DFT results

1. CH3-functionalized a-SiO2 with 4.1 Si-CH3 sites per nm², C atom (in a molecule with no bond to the surface; bonded to 2 H, C and Si) of intact adsorbed (3-aminopropyl)triethoxysilane, coverage 0.69 per nm²: PBEsol ΔSCF on r²SCAN+rVV10 geometries (remark: not checked against measurements; one small patch, and a learned potential made the glass) core-level C 1s binding-energy shift (relative to C bonded to 2 H, C and Si in gaseous APTES) -0.69 eV
2. gas-phase dissociative electron attachment e⁻ + SiCpCl → SiCp⁻ (rearranged) + Cl: ωB97M-V//ωB97X-D3(BJ) (remark: not checked against measurements; a ground state's spin is unsure) minimum energy thermochemically required for the reaction at 0 K 3.95 eV
3. amorphous In2O3 (a-In2O3), O atom (bonded to 4 In at 2.10 to 2.30 Å), defect-free, quenched sample 4: HSE06 on r²SCAN geometries (remark: such values missed their lab check; a learned potential made the glass) electric quadrupole coupling constant C_Q of the O-17 nucleus 2.29 MHz
4. elementary step CH3NC(CH3)NCH2* → CH3NC(CH3)NCH* + H* on the Ru/Si-terminated (110) surface of RuSi in the CsCl structure type: harmonic transition-state theory on rev-vdW-DF2 (remark: this method missed its lab check on barriers) log10 of the forward rate coefficient in s⁻¹ at 200 °C 6.3, log10 of the forward rate coefficient in s⁻¹ at 300 °C 7.5, log10 of the forward rate coefficient in s⁻¹ at 400 °C 8.3, log10(k_rev/s⁻¹) at 300 °C, per site at unit coverages 9.7, log10 of the reaction probability per gas-surface collision at 300 °C 0.0
5. [Ni(HS)(H2O)5]⁺(aq), octahedral, triplet; ligand, in any protonation state: sulfide: ωB97M-V/SMD//B3LYP-D4 with 12 explicit outer waters intrinsic atomic orbital charge summed over the explicit outer waters 0.34 e
6. gaseous Mo(MeCp)(CO)2(NO)⁺, doublet, cation of: dicarbonyl(methylcyclopentadienyl)(nitrosyl)molybdenum: ωB97X-D3(BJ) Hirshfeld α − β electron population per carbonyl ligand 0.14, Hirshfeld spin population on the nitrosyl ligand -0.22
7. amorphous In-Ga-O with In:Ga = 3:1, O atom (bonded to 1 In and 2 Ga at 1.81 to 2.14 Å), defect-free, quenched sample 3: DFT-r2SCAN (remark: such values missed their lab check; a learned potential made the glass) electric quadrupole coupling constant C_Q of the O-17 nucleus 4.05 MHz, asymmetry ηQ of the quadrupole coupling tensor 0.82
8. the aqueous reaction CH3C(O)OOH + Si(OH)(GeH3)(SiH3)2 → CH3COOH + Si(OH)(SiH3)2(OGeH3), undissociated molecules at 1 mol/L in pure water, no explicit solvent: r²SCAN-D4/SMD//B3LYP-D4 (remark: checked against only a few measurements) ΔrG(25 °C) -427.2 kJ mol⁻¹
9. InGaZnO4 in a low-density amorphous state at 4.75 g/cm³, O atom (of a hydroxyl; neighbours Zn at 2.03 Å (which has 4 O), Zn at 2.09 Å (4 O), In at 2.15 Å (5 O); H at 0.980 Å; 0.98 Å from the defect) at interstitial H (charge +1; as a hydroxyl; nearest metals Zn at 2.4 Å, In at 2.5 Å, Zn at 2.8 Å, Zn at 2.9 Å and Ga at 3.2 Å), 1 eV broadening, energy scale calibrated to ZnO's measured peak: r²SCAN with half a core hole (remark: such values missed their lab check; a learned potential made the glass; includes a lasting rearrangement of the glass) leading-edge position of the O K-edge XAS at σ_abs = 0.25 Mb 533.80 eV, O K-edge absorption centroid position in the 528–548 eV window 540.33 eV, O K-edge NEXAFS peak position (1st of 2) 536.2 eV, energy position of oxygen K-edge XANES peak 2 of 2 539.4 eV
10. 4H-SiC, Sr dopant on a C site (Sr(C)), on the 2a site with 4 Si neighbours at a mean 1.89 Å, with the pure elements as reservoirs: rev-vdW-DF2 with HSE06 band edges (remark: a lower state may be missing; not converged with the cell's size; not checked against measurements) defect formation energy at mid-gap 10.38 eV, equilibrium charge state for a mid-gap Fermi level 2 e
11. gaseous SOF3, name: trifluorooxosulfur: binary-encounter-Bethe (BEB) theory on Hartree-Fock orbitals with an ωB97M-V threshold (remark: not checked against measurements) total electron-impact ionization cross section at 12 eV 0.0105 Å², total electron-impact ionization cross section at 15 eV 0.0980 Å², total electron-impact ionization cross section at 20 eV 0.541 Å², total electron-impact ionization cross section at 30 eV 2.32 Å², total electron-impact ionization cross section at 50 eV 4.60 Å², total electron-impact ionization cross section at 70 eV 5.65 Å²
12. Rh(211): cyclo[C(CH)CHCHCHCH]* → cyclo[C(C)CHCHCHCH]* + H*: optB88-vdW//rev-vdW-DF2 (remark: the same calculation in rev-vdW-DF2 missed its lab check) barrier height from the adsorbed reactant to the transition state 0.26 eV